First-principles data

With rev-vdW-DF2, we obtain for Rh(EtCp)(CO)2 adsorbed on Rh(111) precovered with 5.7 NH per nm² (1.57 nm² cell) (remark: this method missed its lab check on clean surfaces) an adsorption energy (negative if bound) of -2.46 eV.
With transition-state theory on HSE06-D3(BJ)//r²SCAN+rVV10, we obtain for the etch step (*O)SiF3 + HF(g) + iPrOH(g) → *OH + CH3(CH(CH3)(OH))(g) + SiF4(g) (HF breaking the last Si-O back bond, with iPrOH as the proton's relay; once the site has reacted with 1 HF) on α-quartz SiO2(0001) with 9.7 geminal silanols per nm² (1.44 nm² cell) (remark: r2SCAN+rVV10 missed its lab check on barriers) a log10 of the rate constant of crossing the barrier in s⁻¹ (from the adsorbed state, 25 °C) of -10.6, a log10 of the rate constant of crossing the barrier in s⁻¹ (from the adsorbed state, 250 °C) of -1.5 and a log10 of the rate constant of crossing the barrier in s⁻¹ (from the adsorbed state, 600 °C) of 3.4.
With ωB97X-D3(BJ), we obtain for the gas-phase ligand exchange Cu(acac)2 + SiH(CH3)3 → CuH(acac) + Si(CH3)3(OC(CH3)(CHC(CH3)(O))) (acac: acetylacetonate) a Cu-O distance (reacting bond in the first reactant) of 1.92 Å, a Cu-O Mayer bond order (reacting bond in the first reactant) of 1.16, a Hirshfeld charge on the Cu in the first reactant of 0.65 e, a Si-H distance (reacting bond in the second reactant) of 1.49 Å, a Si-H Mayer bond order (reacting bond in the second reactant) of 0.94 and a Hirshfeld charge on the Si in the second reactant of 0.36 e.
Calculations on out-diffusion of N toward the Si/Ti-terminated C54 TiSi2(131) surface (axes a < b < c, the most weakly bound atom of an adsorbed layer of 5.4 N atoms/nm² (4 per cell), with the others left on the surface, from its most stable site 2.15 to 4.3 Å deep to that up to 2.15 Å deep) with BEEF-vdW on rescaled rev-vdW-DF2 geometries (remark: not checked against measurements) yield an overall barrier (without zero-point energy) of 1.29 eV.
With hybrid DFT (HSE06), we obtain for a Ga vacancy near the interface of Al2O3 on In0.5Ga0.5As(110) (5.0 Å into the In0.5Ga0.5As from interface 1, the upper (110) face of In0.5Ga0.5As against Al2O3, at a site bonded to 4 As, Fermi level at the VBM of In0.5Ga0.5As, against α-Ga) (remark: one site in one model; the defect moves or rebonds away from this site; a hybrid's energy for a metal is a doubtful reference; not checked against measurements) a formation energy (charge +1) of 2.28 eV.
With r²SCAN+rVV10, we obtain for the reaction O-H* + Cu(acac)2 → O-Cu(acac)* + Hacac (first ligand exchange) on m-HfO2(-111) surface with mixed hydroxylation, 2.3 bridging and 2.3 terminal OH per nm² (in-plane supercell area 1.31 nm²) a length of the new Cu-O bond in the product of 1.87 Å.
Calculations on an O atom (bonded to 2 Si at 1.65 to 1.66 Å with an angle of 131°; 0.7 Å from the defect's centre; 3.3 Å into the amorphous Si2N2O from the interface) at an N vacancy (charge 0; spin moment 1 μB; 2.7 Å into the amorphous Si2N2O from the interface) in a stack of Si2N2O/Si(001) stack with HSE06 ΔSCF (remark: atoms' shifts narrowly missed their lab check; one small model of the interface; the mean of any spin-split line; atoms move off their sites) yield a core-level O 1s binding-energy shift (relative to the same atom without the defect) of 0.12 eV.
With DFT (r2SCAN), we obtain for the Mn-H pair (Mn on Ru's site and interstitial H) in hexagonal ruthenium [P6_3/mmc] (96-site supercell, pair separation 3.30 Å, 3 common host neighbors, H coordinated by 6 Ru) a change in the relaxation volume on pairing of -0.1 Å³, a largest displacement of a host atom of 0.04 Å, a Bader charge of Mn of 0.69 e, a shortest Mn-Ru distance of 2.64 Å, a displacement of Mn off the lattice site of 0.01 Å and a Bader charge of H of -0.20 e.
With ωB97M-V without VV10//ωB97X-D3(BJ), we obtain for gaseous Mo(CO)5(py) (name: pentacarbonyl(pyridine)molybdenum) (remark: not checked against measurements) a mean static electronic polarizability of 28.5 Å³.
With PBE0-D3(BJ)//ωB97X-D3(BJ), we obtain for the gas-phase dissociative electron attachment e⁻ + Nb(O)HEt2 → Nb(O)Et2 + H⁻ (remark: not checked against measurements) a thermochemical threshold energy at 0 K of 2.33 eV.
With HSE06 on r²SCAN geometries, we obtain for an O atom (bonded to 2 In and 1 Ga; 2.63 Å from the defect) at an O vacancy (charge +2; the missing O was bonded to 4 In; nearest metals In at 2.3 Å, In at 2.4 Å, In at 2.6 Å, In at 2.7 Å and Ga at 3.3 Å) in amorphous In-Ga-Zn-O (In:Ga:Zn = 3:2:1) (remark: such values missed their lab check; a learned potential made the glass; the structure isn't a minimum in HSE06) a quadrupole coupling C_Q of ¹⁷O of 5.65 MHz.
Calculations on an O atom (bonded to 3 In and 1 Zn; 2.89 Å from the defect) at an O vacancy with one H 3.1 Å away (charge -1; as H on metal; the missing O was bonded to 3 In; the metals nearest to the vacant site are In at 1.5 Å, In at 2.1 Å, In at 2.4 Å, Zn at 2.4 Å and In at 3.6 Å) in amorphous In-Zn oxide (In:Zn = 2:1) with HSE06 on r²SCAN geometries (remark: such values missed their lab check; a learned potential made the glass; it may ionize in a larger cell; metals trap two of the electrons, and in HSE06 such forms are almost never as stable as charge +1; includes a lasting rearrangement of the glass) yield a quadrupole coupling C_Q of ¹⁷O of 2.97 MHz.
Calculations on a palladium-on-silicon substitution in β-silicon nitride (charge 0, spin 1, about C1 symmetry, nucleus: Si with 4 N at 1.71 to 1.75 Å, 2.89 Å from the atom with the most spin) with r²SCAN on HSE06 geometries (remark: the ground state is unsure) yield a net spin on the atom (in its Voronoi cell) of 0.003 electrons.
With B3LYP-D4/C-PCM, we obtain for the second intermediate in the aqueous cleavage of the Si-Si bond of SiF3-Si(SiH3)(GeH3)2 (a cluster model of SiGe) by HF (3 further explicit waters, etchant at 1 mol/L, associative path; at this point: with the bond broken and a new group on the center) a Si-Si distance (bond to the leaving group) of 4.198 Å.
With dielectric-dependent r²SCAN hybrid on r²SCAN geometries, we obtain for Na on Al's site at the threading screw (c-type) dislocation in hexagonal aluminum nitride [P6_3mc] (b = [0001], u = [0001], lowest-energy core of those found, linear defect density 1/(10.0 Å)) (remark: the same calculation in r2SCAN missed its lab check in Si) a binding energy to the dislocation (positive if they attract, charge -2) of 3.78 eV.
With harmonic transition-state theory on optB88-vdW//rev-vdW-DF2, we obtain for MoOCl4(a) → MoCl4(a) + O(a) on Si-terminated Mo3Si(110) predosed to a coverage of 7.4 Cl atoms/nm² (slab cell with a surface area of 1.35 nm²) (remark: the same calculation in rev-vdW-DF2 missed its lab check on clean surfaces' barriers; the layer rearranges into a higher form than its reference, and a lower one may exist; any barrier to entering the layer is left out; may be too fast, as any rise to the separated fragments isn't counted) a log10 of the reaction probability per collision from the gas (300 °C, if the layer doesn't block it) of -8.4.
Calculations on a complex of an aluminum-on-silicon substitution and a carbon-site vacancy in 4H-silicon carbide (most favourable atomic arrangement for each defect charge) with DD-r²SCAN (remark: the spin is unsure; not checked against measurements) yield a lowest principal value of the elastic dipole (positive if it expands the crystal) (charge -1, Fermi level at the valence band top) of -11.1 eV, a middle principal value of the elastic dipole (positive if it expands the crystal) (charge -1, Fermi level at the valence band top) of -3.7 eV and a highest principal value of the elastic dipole (positive if it expands the crystal) (charge -1, Fermi level at the valence band top) of 19.3 eV.
Calculations on a Cl atom (bonded to Si, and to Mo of the surface; one of 2 alike) of intact adsorbed SiMeCl3 on adsorbate-free Mo (110) facet (adsorbed at a surface density of 0.89 × 10¹⁴ per cm²) with r²SCAN ΔSCF on r²SCAN+rVV10 geometries (remark: its lab check passed, but had no case like this; at best metastable, as a reacted form is lower) yield a core-level Cl 2p3/2 binding energy (from the Fermi level, calibrated to one measured line) of 200.68 eV.
Calculations on a complex of a calcium-on-yttrium substitution and a nitrogen-on-oxygen substitution in cubic yttria (most favourable atomic arrangement for each defect charge) with DD-r²SCAN (remark: not checked against measurements) yield a relaxation volume (charge +1, Fermi level at the valence band top) of 3.9 Å³ and a relaxation volume (charge +1, Fermi level at the conduction band bottom) of 8.6 Å³.
Calculations on the reaction CH3CHCHC* → CH3CCHC* + H* on Ir(100) with rev-vdW-DF2 (remark: this method missed its lab check) yield an activation barrier from the adsorbed reactant of 0.60 eV.
Calculations on a complex of a substitutional gold atom and a lithium interstitial defect in silicon-I (charge -1, spin 1/2, about C1 symmetry, nucleus: Li with 1 Au at 2.44 Å and 9 Si at 2.47 to 2.78 Å, part of the defect, 2.71 Å from the atom with the most spin) with r²SCAN on HSE06 geometries yield an isotropic ⁷Li hyperfine coupling a of -1.75 MHz, an axial ⁷Li hyperfine coupling b (A∥ = a + 2b) of 0.51 MHz, a quadrupole coupling eQVzz/h of ⁷Li of 0.14 MHz and a net spin on the atom (in its Voronoi cell) of 0.015 electrons.
Calculations on the etch step (*N)(*O)2Si(NH2) + HCl(g) → (*N)(*O)2SiCl + NH3(g) (HCl replacing NH2) on amorphous Si2N2O terminated with 1.7 NH2, 3.4 OH and 3.4 NH groups per nm² (1.18 nm² slab cell, reaction at the Si with starting bonds of 1.63 and 1.64 Å to O and 1.71 and 1.72 Å to N, of which the 1.71 Å one is cleaved) with r²SCAN+rVV10 (remark: its edge-sharing tetrahedra may be unusually reactive; one patch of a glass that a learned potential made; one site of one small amorphous model; the surface is metastable, as it has a lower form) yield a highest occupied level of the slab (after the step, with any gaseous product gone, relative to vacuum) of -6.01 eV, a lowest unoccupied level of the slab (after the step, with any gaseous product gone, relative to vacuum) of -1.52 eV and a change in the cell's outward dipole (after the step, with any gaseous product gone, from the surface before the step) of -0.27 e Å.
With r²SCAN with half a core hole, we obtain for an O atom (neighbours Ga at 1.83 Å (which has 4 O), Ga at 1.87 Å (4 O), Ga at 1.91 Å (5 O); 3.2 Å from the defect) at an O vacancy (charge +2; the missing O was bonded to 3 Ga; nearest metals Ga at 1.8 Å, Ga at 2.1 Å, Ga at 2.4 Å, Ga at 2.8 Å and Ga at 3.3 Å) in amorphous-phase Ga2O3 (1 eV line broadening, absolute energy scale set by the measured peak of ZnO) (remark: such values missed their lab check; a learned potential made the glass; the structure isn't a minimum in HSE06; includes a lasting rearrangement of the glass) an onset of the O K-edge absorption (where the cross-section reaches 0.25 Mb) of 533.31 eV, a centroid of the O K-edge absorption (over 528 to 548 eV) of 539.48 eV, a peak energy of the O K-edge absorption (1st of 2 peaks) of 535.1 eV and a peak energy of the O K-edge absorption (2nd of 2 peaks) of 536.9 eV.
Calculations on solid Ag3(C5HF6N2)3 (C5HF6N2 has SMILES FC(F)(F)c1cc(C(F)(F)F)[n-]n1) (molecular crystal, P-1, Z = 2 (primitive cell), ordered model of the disordered structure) with rev-vdW-DF2 (remark: this method missed its lab check on differences between like compounds; melting and decomposition are ignored; this method overstates metal-organics' vapor pressures, on average over tenfold; a very soft mode may overstate the entropy and pressure; this functional's sublimation energies depend on the pseudopotentials) yield a log10 of the vapor pressure in Pa (25 °C) of -5.7, a log10 of the vapor pressure in Pa (100 °C) of -0.2, a log10 of the vapor pressure in Pa (150 °C) of 2.4, a log10 of the vapor pressure in Pa (200 °C) of 4.4 and a sublimation temperature at a vapor pressure of 1 Torr of 417 K.
Calculations on a boron interstitial defect in wurtzite gallium nitride [P6_3mc] (charge state +1, free-carrier scattering neglected, defect concentration 1 × 10²⁰ cm⁻³) with HSE06 (partly with r²SCAN force constants) + T-matrix and Boltzmann transport (remark: the same calculation in r2SCAN missed its lab check on dopants that give free carriers; the defect's scattering is probably a little low) yield a mean phonon-defect scattering rate from the force-constant change alone (1 THz) of 0.086 ns⁻¹, a mean phonon-defect scattering rate from the force-constant change alone (1.5 THz) of 0.48 ns⁻¹, a mean phonon-defect scattering rate from the force-constant change alone (2 THz) of 1.8 ns⁻¹, a mean phonon-defect scattering rate from the force-constant change alone (3 THz) of 19 ns⁻¹, a mean phonon-defect scattering rate from the force-constant change alone (4 THz) of 110 ns⁻¹ and a mean phonon-defect scattering rate from the force-constant change alone (6 THz) of 51 ns⁻¹.
With transition-state theory on RPBE//r²SCAN+rVV10, we obtain for the ligand transfer F* + AlCl(CH3)2 → CH3* + AlFCl(CH3), which hands CH3 to the added Ga atom (originally bonded to 6 F) on GaF3(01-12) with one added GaF3 unit (2.01 nm² cell) (remark: r2SCAN+rVV10 missed its lab check on barriers; a higher saddle may lie on the way; a lower path may exist; the barrier may be largely the molecule's release from another site) a log10 of the rate constant of crossing the barrier in s⁻¹ (from the adsorbed state, 150 °C) of -1.9, a log10 of the rate constant of crossing the barrier in s⁻¹ (from the adsorbed state, 250 °C) of 0.9 and a log10 of the rate constant of crossing the barrier in s⁻¹ (from the adsorbed state, 350 °C) of 2.8.
With r²SCAN+rVV10, we obtain for the reaction Ti-O + CH3OH → Ti-OCH3 + H-O of one molecule with one Ti-O bond in vitreous TiO2 (a single typical 1.96 Å bond between the attacked Ti (bound to 6 O) and the leaving O (bound to 3 Ti, angles to the bond 99° and 102°)) (remark: a learned potential made the glass; other bonds change too; rough, as the saddle's unstable mode wasn't resolved; the attacked bond doesn't fully break) a zero-point correction to the transition-state energy (relative to the free gas and the empty glass) of 0.09 eV.
With PBEsol ΔSCF on r²SCAN geometries, we obtain for a complex of a carbon-on-nitrogen substitution and a carbon-on-nitrogen substitution in c-boron nitride (charge 0, atom: B with 2 N at 1.51 Å and 2 C at 1.63 Å, 1.6 Å from the defect) (remark: such values missed their lab check, which had only other elements; less sure, as charge may have moved towards the hole) a core-level B 1s binding-energy shift (relative to the perfect crystal) of -1.27 eV.
Calculations on the reaction OH(surface) + 1/2 F2(g) → F(surface) + 1/2 O2(g) + 1/2 H2(g) on hydroxylated monoclinic ZrO2(001), with 7.5 bridging OH per nm², after replacing 3.7 OH per nm² by F (1.07 nm² cell) with rev-vdW-DF2//r²SCAN+rVV10 (remark: not checked against measurements) yield a mean reaction energy (from zero up to this coverage) of -0.73 eV.
With r²SCAN+rVV10//rev-vdW-DF2, we obtain for solid Mo(C5H8N2)(CO)5 (C5H8N2 has SMILES Cn1[c-][n+](C)cc1) (molecular crystal, space group Cc, 4 formula units per primitive cell, hypothetical packing copied from the Cr analogue) (remark: the same calculation in rev-vdW-DF2 missed its lab check on differences between like compounds) a static sublimation energy (no vibrations) of 120.5 kJ/mol and a sublimation enthalpy at 298 K of 115.1 kJ/mol.
With DFT (r2SCAN), we obtain for a complex of a silicon-on-aluminum substitution and a silicon-on-aluminum substitution in cubic aluminum arsenide (in the q = 0 charge state) a Bader charge of Al (mean over 2 atoms 4.4 Å from the defect's centre) of 1.99 e, a Bader charge of Al (one atom 4.9 Å from the defect's centre) of 1.99 e, a Bader charge of As (one atom 5.0 Å from the defect's centre) of -1.99 e, a Bader charge of As (one atom 5.3 Å from the defect's centre) of -1.68 e and a Bader charge of As (mean over 2 atoms 5.5 Å from the defect's centre) of -1.98 e.
With PBEsol on r²SCAN geometries, we obtain for rhodium diffusion via vacancies in hexagonal vanadium aluminum carbide [P6_3/mmc] (substitutional on the Al site, paired with V_Al) (remark: not checked against measurements) a solute-vacancy binding energy (positive if they attract) of -0.07 eV.